Simulation summary

Within B3LYP-D4/C-PCM, the second intermediate in the aqueous cleavage of the Sn-O bond of Sn(CH3)2(OH)-OSn(OH)2CH3 (a cluster model of a tin-oxo resist) by HF (3 further explicit waters, etchant at 1 mol/L, a path on which the metal first binds the new group; at this point: with the bond whole and a new group other than water on the metal) is found to have a Sn–O(leaving group) distance of 2.079 Å, a Sn–F distance to the incoming group of 2.122 Å and a ∠(new bond, bond to LG) of 86 deg. Within B3LYP-D4/C-PCM, the 1st intermediate of Sn-O cleavage by aq. HF2⁻ (SnF3-OSn(OH)3, cluster model for SnO2) (3 further explicit waters, etchant at 1 mol/L, a path on which the metal first binds the new group; at this point: with the bond whole and a new group other than water on the metal) is found to have a Sn–O(leaving group) distance of 2.125 Å.